- In2GaAl2As5 (R3m): DFT-PBE E_form -0.33 eV/atom